Computed values

We ran r²SCAN on a Pd₃Au₂Al(010) slab (Cmmm) (12.4 Å slab) and found that its work function is 4.91 eV.
When the (100) surface of SrPd2InSn (P4/nmm) (9.3 Å film) is calculated with TASK, the work function is 3.40 eV.
When Pt substituting for Fe in Be12Fe (I4/mmm) (1 in 4) is calculated with HSE06, the substitution energy is -2.69 eV.
We ran HSE06 on ytterbium dibromide (YbBr₂) (Pnnm) (remark: doubtful: two programs disagree under PBEsol; 4f levels left out) and found that its theoretical smallest direct gap is 5.764 eV.
We ran PBEsol on an AgBiOSe(101) slab (P4/nmm) (11.0 Å slab) and found that its ionization potential is 4.92 eV.
When In₄AlGaF₁₂ (C2/m) is calculated with r²SCAN, the formation energy is -2.75 eV/atom.
When substitutional phosphorus on the arsenic site (PAs) in a sheet of GeAsSe (1-in-12 replacement) is calculated with LDA (remark: doubtful: it includes the strain energy of another functional's geometry), the substitution energy is 0.08 eV.
We ran HSE12s on a V₂In(100) slab (I4/mmm) (6.3 Å slab) and found that its theoretical band gap is 0.00 eV.